First-principles data

NH4(HCl)4Cl (I41/a) by r2SCAN+rVV10 -> energy of formation -0.65 eV/atom